We ran r2SCAN on Sr4CdHgAs4 [Cm] (+1% biaxial strain in the (001) plane, other dimensions held) and found that its softest optical mode frequency at q = 0 (negative if unstable) is 44.12 1/cm. When PtSbTe [Pmn2₁] is calculated with PET-OMat-S (machine-learned potential), the isotropic shear modulus μ (Hill approximation) is 22.37 GPa, the VRH Young's modulus is 61.96 GPa, the isotropic Poisson ratio (VRH) is 0.385, the longitudinal wave speed cL in a polycrystal is 3.522 km s⁻¹, the shear sound speed (polycrystalline) is 1.522 km s⁻¹ and the ΘD (elastic) is 174.0 K.